Simulation summary

## binding of SO₄²⁻ to [VO(H₂O)₅]²⁺ yielding [VO(SO₄)(H₂O)₄] + H₂O in aqueous solution, ligand, in any protonation state: sulfate
PBE0-D3(BJ)/SMD//B3LYP-D4 with 12 explicit outer waters results
remark: the same calculation in ωB97M-V/SMD missed its lab check; the method's mean absolute error on like measurements is 3.3 log units; a structure keeps a stray imaginary mode
log10 of the association constant at 25 °C: 4.3

## InP (space group #216), O on P's site at the P core of the 90° Shockley partial, Burgers vector 1/6⟨112⟩, line along ⟨110⟩, glide plane (111), core structure: glide set, with the double-period reconstruction, one defect per 16.7 Å of line
r2SCAN results
remark: not checked against measurements
ε(+1/0) − E_VBM in the bulk: 0.87 eV

## one N atom on free-standing graphene with a trivacancy
HSE06-D3(BJ) on r2SCAN+rVV10 geometries results
remark: barely checked against measurements
energy required to remove the atom from its most stable site to the free-atom state: 8.58 eV
E_ads(½ N₂) at the deepest site: -3.71 eV
ΔE_trap at the deepest site (relative to a pristine-sheet adatom, negative if trapped): -8.17 eV

## Ga replacing Si near the interface of SiO₂ on the polar GaN surfaces, SiO₂/GaN interface #1 (Ga-polar, (0001)), 2.0 Å on the amorphous SiO₂ side, bonded to 4 O
HISS results
remark: one site in one model; the same calculation in HSE06 missed its lab check
Fermi level position above the GaN VBM where the stable charge state changes between 0 and -1: 1.38 eV

## entrance-channel complex of the gas-phase RhCl(PF₃)₂ + SiH₂I₂ → RhI(PF₃)₂ + SiH₂ClI exchange reaction, spin-zero state
ωB97X-D3(BJ) results
ΔS with respect to the free reactants at 298 K and 1 bar: -183.7 J/(mol K)
total Hirshfeld charge of the reactant 1 fragment: -0.14 e

## ferroelectric orthorhombic HfO₂, substitutional lanthanum impurity at the hafnium site paired with a substitutional tantalum impurity at the hafnium site, charge +1, spin 1/2, about C1 symmetry, nucleus: Hf with 7 O at 2.00 to 2.32 Å, 2.08 Å from the atom with the most spin
DD-PBE0 on HSE06 geometries results
remark: a lower, rearranged state exists; the electron may be partly the host's own
net spin within the atom's Voronoi cell: -0.011 electrons

## unmodified MgO (100) surface, ordered monolayer of the sulfonic acid C4H10O3S (R-SO3H → RSO3* + H*, R = butyl, H* on a surface anion), 3.79 molecules/nm², 1 per cell
r2SCAN+rVV10 on rev-vdW-DF2 geometries results
remark: this kind of calculation missed its lab check; such changes were mostly too negative
ΔΦ (vacuum level shift, no band bending): 2.01 eV

## diamond-cubic Ge (space group #227), cobalt at an interstitial site, charge state +1, 2 unpaired electrons
PBEsol results
remark: the host's gap nearly or wholly closes in this functional; sensitive to a small gap between the defect's levels
isotropic on-site force constant of Co: 2.0 eV/Å²

## amorphous Si₃₆F₈O₆₈ representing fluorosilicate glass (SiOF) with 7 at.% F, reaction Si-O + H2S → Si-SH + H-O of one molecule with one Si-O bond, one scissile bond of 1.63 Å selected for a low-lying transition state, with 4 O around the target Si and 2 Si around the leaving O, whose other bond is at 132° to it
r2SCAN+rVV10 results
remark: barely checked against measurements; the glass is a bond-switching model; probably about 0.2 eV too low, to judge by coupled cluster on molecules; the highest of 2 saddles
ΔE‡ (relative to the separated gas molecule and glass): 1.25 eV
activation energy relative to the molecule's lowest-energy state next to the bond: 1.74 eV

## Al(CH3)Cl2* fragmentation step giving AlCl2* + CH3* on an Co(0001) slab
r2SCAN+rVV10//rev-vdW-DF2 results
remark: the same calculation in rev-vdW-DF2 missed its lab check; a bond is so stretched that an adsorbate may be little more than its pieces; the barrier may be far too high, as the path may not begin at the reactant's lowest pose; no saddle, as the path falls straight to the products
top of the proposed energy profile, referenced to the adsorbed reactant: 0.37 eV

## gas-phase reaction ReF₆ + HCl → ReClF₅ + HF
ωB97X-D3(BJ) results
reaction entropy change ΔS at 298 K and a pressure of 1 bar: 6.8 J/(mol K)
ZPE correction to ΔH_rxn: 5.6 kJ mol⁻¹

## gas-phase dissociative ionization e⁻ + AsMe2(NiPr2) → AsMe(NiPr2) + CH3⁺ + 2 e⁻
ωB97M-V//ωB97X-D3(BJ) results
remark: not checked against measurements
minimum energy thermochemically required for the reaction at 0 K: 12.37 eV

## Si vacancy with added 4 H near the interface of SiO2 on the polar faces of 4H-SiC, 0.7 Å into the 4H-SiC from its (0001) silicon-face interface with SiO₂ (interface 1)
r2SCAN results
remark: one site in one model; the defect moves or rebonds away from this site; includes a wider rearrangement of the stack; not checked against measurements
binding energy (positive if bound) relative to 4 separate atoms of interstitial H 7.0 Å into the 4H-SiC (Fermi level at the VBM of 4H-SiC): 7.89 eV
binding energy (positive if bound) relative to 4 separate atoms of interstitial H 7.0 Å into the 4H-SiC (Fermi level at mid-gap of 4H-SiC): 15.02 eV

## hexagonal GaN, substitutional beryllium impurity at the gallium site paired with a substitutional calcium impurity at the gallium site, net spin moment: 1 μB for charge -1, 0 μB for charge -2
HSE06 results
remark: the pair isn't bound at some charges
generalized coordinate change ΔQ, charge states -1/-2: 1.70 amu^½ Å
peak atomic displacement for the -1/-2 charge-state pair: 0.13 Å

## isolated W adatom on Cu(111) with 0.25 ML of W substituted into the surface layer
PBEsol results
remark: the adatom is metastable, as it's lower once it enters or rearranges the surface; the adatom is partly embedded, or the surface buckles under it; the added element's arrangement is assumed
adatom–W bond length (shortest) at the most stable site: 2.22 Å
height above the topmost atom of the clean surface at the most stable adsorption site: 1.58 Å
Bader charge at the preferred adsorption site: 0.20 e
absolute Hirshfeld spin moment of the adatom at its most stable site: 0.00 μ_B

## bare Ag(111) surface, Cl atom (in Cl3Ti; bonded to Ti; one of 3 alike) of the adsorbed product of the step TiCl4 → TiCl3* + Cl*, coverage = 0.87/nm2
r2SCAN on r2SCAN+rVV10 geometries results
remark: the product may have lower forms
Bader effective charge of chlorine in the ground state: -0.56 e
atoms-in-molecules (AIM) charge on Cl with the core vacancy present and its charge counted: 0.00 e
increase in the adsorbate's Bader electron population with the core hole (an overestimate of the charge transfer): 0.68
range (max − min) of Cl 2p3/2 shifts over like atoms in the initial-state approximation: 0.27 eV

## GaAs(100)-(2×2), ending in As-S pairs, recoil ejection of Ga from the surface, 0 K, 1.28 nm² cell, one trajectory: Ga kicked outward along the normal with 9.38 eV, 3 Ga-As and 1 Ga-S bonds to the surface, 1.50 Å below the topmost atom
r2SCAN molecular dynamics results
outward normal displacement of Ga at t = 10.19 fs: 0.51 Å
outward normal displacement of Ga at t = 21.97 fs: 1.04 Å
outward normal displacement of Ga at t = 35.38 fs: 1.57 Å
outward normal displacement of Ga at t = 47.48 fs: 2.01 Å
outward normal displacement of Ga at t = 62.59 fs: 2.53 Å
outward normal displacement of Ga at t = 78.1 fs: 3.05 Å

## bare rutile GeO2(110), ordered monolayer of the thiol C10H5F17S (R-SH → RS* + H*, R = 1H,1H,2H,2H-perfluorodecyl, H* on a surface anion), 2.8 molecules per nm², 1 per cell
optB88-vdW on rev-vdW-DF2 geometries results
remark: not checked against measurements; sensitive to the slab's thickness
average reaction energy per adsorbate (uncoated surface and gas as reference, negative = favourable): -2.67 eV

## anatase O₂Ti, substitutional manganese impurity at the titanium site, net spin moment: 4 μB for charge -1, 5 μB for charge -2
r2SCAN results
remark: one charge would lose its carrier to a band; such energies were too low in their lab check
vertical photoionisation energy for electron release from charge state -2: 0.79 eV

## zinc blende CdTe, substitutional niobium impurity at the cadmium site
DD-RSH-CAM results
spectral width of the emission at T = 300 K (h⁺ capture, initial q = 0): 0.29 eV

## the reaction SiHCl3* → SiCl3* + H* on Ru/Si-terminated CsCl-type RuSi(110) precovered with 14.4 Si per nm², 0.97 nm² cell
harmonic transition-state theory on RPBE//rev-vdW-DF2 results
remark: the reactant is unbound in this method, so this means little
log10 of the forward rate constant in s⁻¹ at 200 °C: 1.9
log10 of the forward rate constant in s⁻¹ at 300 °C: 3.7
log10 of the forward rate constant in s⁻¹ at 400 °C: 4.9

## HfF₄(100) with an extra HfF₄ formula unit, added Hf atom (originally bonded to 6 F) carrying 2 I (the surface has 2 F fewer), surface area of 1.52 nm² per cell
r2SCAN+rVV10 results
Bader charge of the Hf atom: 2.62 e
summed ligand Bader charge: -0.98 e
outward relaxation of the Hf atom: 0.27 Å
minimum Hf-surface bond length: 2.05 Å
number of remaining Hf–surface bonds: 3

## amorphous SiO₂ with 4.1 OH/nm², reaction O-H* + O-Fe(C5H5)* → (O)2Fe* + CpH (later ligand exchange; following O-H* + FeCp2 → O-Fe(C5H5)* + CpH; the grafted Fe is bonded to one O and one OH of the surface), A = 1.45 nm² per surface cell
transition-state theory on ωB97M-V//r2SCAN+rVV10 results
remark: r2SCAN+rVV10 missed its lab check on barriers; a spin crossing wasn't calculated; a structure isn't fully relaxed; its electronic state is in doubt; may be largely strain; one patch of a glass that a learned potential made; the path was followed in a higher electronic state
log10 of k in 1/s for the activated step at a temperature of 100 °C: -13.4
log10 of k in 1/s for the activated step at a temperature of 200 °C: -8.0
log10 of k in 1/s for the activated step at a temperature of 300 °C: -4.5
log10 of k in 1/s for the activated step at a temperature of 400 °C: -2.0

## c-BN, substitutional silicon impurity at the boron site paired with a boron-site vacancy, charge 0, spin 1, about Cs symmetry, nucleus: B with 4 N at 1.50 to 1.58 Å, 3.09 Å from the atom with the most spin, mean of 2 alike
HSE06 results
e²qQ/h for ¹¹B: -0.58 MHz
asymmetry parameter η: 0.32
net spin within the atom's Voronoi cell: -0.007 electrons
PAW-sphere s spin population of the atom: -0.003 electrons
p-projected spin magnetization within the atom's PAW sphere: -0.011 electrons

## gaseous In(NMe2)2, name: bis(dimethylamido)indium
G0W0@ωB97X-D3(BJ)//ωB97X-D3(BJ) results
remark: not checked against measurements
binding energy of the occupied level numbered 1 from the HOMO, degenerate sets counted once: 7.3 eV
binding energy of the occupied level numbered 2 from the HOMO, degenerate sets counted once: 7.8 eV
binding energy of the occupied level numbered 3 from the HOMO, degenerate sets counted once: 8.4 eV
binding energy of the occupied level numbered 4 from the HOMO, degenerate sets counted once: 10.3 eV
binding energy of the occupied level numbered 5 from the HOMO, degenerate sets counted once: 10.6 eV
binding energy of the occupied level numbered 6 from the HOMO, degenerate sets counted once: 12.0 eV

## bare Ta(110), Si atom (bonded to N and 3 C; one of 2 alike) of intact adsorbed SiMe3(NHSiMe3), coverage 0.81 per nm²
r2SCAN ΔSCF on r2SCAN+rVV10 geometries results
remark: its lab check passed, but had no case like this
binding energy of the Si 2p3/2 photoemission line (zero at the Fermi level, calibrated using one measured line): 101.42 eV

## amorphous In-Zn oxide (In:Zn = 1:1), O atom (neighbours In at 2.12 Å (which has 6 O), In at 2.18 Å (6 O), In at 2.27 Å (6 O), In at 2.45 Å (6 O)), defect-free, quenched sample 5, 1 eV broadening, energy scale calibrated to ZnO's measured peak
r2SCAN with a full core hole results
remark: such values missed their lab check; a learned potential made the glass
O K-edge onset energy (σ = 0.25 Mb): 531.34 eV
O K-edge XAS centroid (528–548 eV): 537.97 eV
location of the 1st of 2 maxima in the O K-edge absorption cross-section: 533.1 eV
O K-edge XAS peak position (peak 2 of 2): 539.8 eV

## Rh (space group #225), antimony diffusion by exchange with a vacancy, replacing rhodium, with a rhodium-site vacancy as its partner
optB86b-vdW on r2SCAN geometries results
remark: the same calculation in r2SCAN missed its lab check on differences between solutes
activation energy for diffusion including vacancy formation, thermal equilibrium vacancies: 3.53 eV
activation energy of diffusion at a fixed vacancy concentration: 1.48 eV

## amorphous gallium-zinc oxide (1:1 Ga:Zn), O atom (bonded to 2 Ga and 2 Zn; 2.62 Å from the defect) at interstitial H (charge -1; as a hydroxyl; nearest metals Zn at 2.4 Å, Ga at 2.4 Å, Zn at 2.4 Å, Zn at 2.6 Å and Ga at 3.2 Å)
r2SCAN results
remark: not checked against measurements; a learned potential made the glass; metals trap two of the electrons; includes a lasting rearrangement of the glass; without the cell's charged background, about 0.2 eV higher per unit of positive charge; with the core hole its sign may differ
initial-state ΔBE(O 1s) vs. the O mean in the defect-free film: -0.39 eV
initial-state contribution to the O 1s binding energy shift, referenced to the same atom with no defect present: -1.02 eV

## Si-I, tin at a substitutional site paired with carbon at an interstitial site, net spin moment: 1 μB for charge +1, 0 μB for charge 0
HSE06 results
remark: such barriers missed their lab check, and real ones can be far lower
nonradiative electron capture barrier in the Marcus approximation, charge state +1 before capture: 1.21 eV
classical hole-capture energy barrier from the crossing of the configuration-coordinate curves, initial charge 0: 0.14 eV
non-radiative hole-capture barrier by Marcus theory, starting from charge state 0: 0.11 eV

## epitaxial Al₀.₂₅Ga₀.₇₅As on GaAs(001) with no misfit strain relaxation, added Ga atom (bonded to 3 Ga at 2.37 to 2.38 Å and 1 Al at 2.39 Å; 5.0 Å into the Al0.25Ga0.75As from the interface) at Ga on As's site (charge -2; 5.0 Å into the Al0.25Ga0.75As from the interface) in a stack
HSE06 results
remark: one small model of the interface; the alloy is an ordered stand-in
q_Ga (IAO, ground state): -0.47 e

## wurtzite AlN (space group #186), substitutional nickel impurity at the aluminum site, q = -1, S = 2/2, without phonon–carrier scattering, n_def = 1×10²⁰ cm⁻³
PBEsol (partly with r2SCAN force constants) + T-matrix and Boltzmann transport results
remark: the same calculation in r2SCAN missed its lab check on dopants that give free carriers; leaves out scattering by the defect's spin or reorientation; from a small supercell, whose images affect the defect strongly; sensitive to a small gap between the defect's levels
⟨τph-def⁻¹⟩ at 2 THz (mass difference only): 0.21 ns⁻¹
⟨τph-def⁻¹⟩ at 3 THz (mass difference only): 1.3 ns⁻¹
⟨τph-def⁻¹⟩ at 4 THz (mass difference only): 6.0 ns⁻¹
⟨τph-def⁻¹⟩ at 6 THz (mass difference only): 86 ns⁻¹
⟨τph-def⁻¹⟩ at 8 THz (mass difference only): 50 ns⁻¹
⟨τph-def⁻¹⟩ at 12 THz (mass difference only): 40 ns⁻¹